Simulation summary

When Hf4GePN2(11-20) (P-6m2) (6.6 Å thick layer) is calculated with r2SCAN+SOC (remark: doubtful: it includes the strain energy of another functional's geometry), the specific surface energy is 1.86 J/m2.
When Ti3B3N(001) (Cmcm) (6.0 Å thick layer) is calculated with HISS (remark: doubtful: it includes the strain energy of another functional's geometry), the specific surface energy is 3.65 J/m2.
We ran r2SCAN+SOC on tetragonal rutile SnO2(101) (10.7 Å thick layer) (remark: doubtful: it includes the strain energy of another functional's geometry) and found that its specific surface energy is 1.73 J/m2.
When L12 Pt3Ag(311) (3.6 Å thick layer) is calculated with HSE06 (remark: doubtful: it includes the strain energy of another functional's geometry), the specific surface energy is 1.60 J/m2.